Ag3SnTe4 (space group Pmn2_1) / r2SCAN+rVV10 / states at the Fermi level 0.47 per eV per atom
Cu3MnCr8Se16 (space group R3m) / r²SCAN / states at the Fermi level 0.34 per eV per atom
Sr2Pt4Zn5 (space group Fmmm) / r²SCAN / states at the Fermi level 0.22 per eV per atom
Sr3Cu4Ga4 (space group I-43m) / r²SCAN / states at the Fermi level 0.56 per eV per atom
Hf3Ga4 (space group Cmcm) / r²SCAN / states at the Fermi level 0.43 per eV per atom
RhPd5Pt6 (space group Immm) / r²SCAN / states at the Fermi level 1.33 per eV per atom
Ti3Ru (space group Immm) / r²SCAN / states at the Fermi level 1.02 per eV per atom
Ba5Te4I (space group Immm) / r2SCAN+rVV10 / states at the Fermi level 0.29 per eV per atom
Zr5Pb3Si (space group P6_3/mcm) / r²SCAN / states at the Fermi level 0.58 per eV per atom
ZrTiCuGa (space group F-43m) / r²SCAN / states at the Fermi level 0.37 per eV per atom
La5Al2Sn5 (space group C2/m) / r²SCAN / states at the Fermi level 0.44 per eV per atom
La2Co2Sn2C (space group C2/m) / r²SCAN / states at the Fermi level 0.57 per eV per atom
Ru2GaGe (space group Fm-3m) / r²SCAN / states at the Fermi level 0.48 per eV per atom
MgAu8Zn2 (space group C2/m) / r²SCAN / states at the Fermi level 0.23 per eV per atom
Ho2Pt (space group Pnma) / r²SCAN / states at the Fermi level 0.86 per eV per atom
Ca3Zn3Al (space group C2/m) / r²SCAN / states at the Fermi level 0.55 per eV per atom
ZrTi3Co2 (space group Cmcm) / r²SCAN / states at the Fermi level 0.84 per eV per atom
ω-zirconium / r²SCAN / states at the Fermi level 0.87 per eV per atom
Heusler Pd2MnAl (space group Fm-3m) / r²SCAN / states at the Fermi level 0.41 per eV per atom
Mg2Cu2Ge (space group C2/c) / r²SCAN / states at the Fermi level 0.25 per eV per atom
NiAuBi2 (space group P-3m1) / r²SCAN / states at the Fermi level 0.43 per eV per atom
La2YCo (space group Pnma) / r²SCAN / states at the Fermi level 0.95 per eV per atom
YMg5Pd2 (space group Immm) / r²SCAN / states at the Fermi level 0.46 per eV per atom
SrMg3Ag2 (space group C2/m) / r²SCAN / states at the Fermi level 0.42 per eV per atom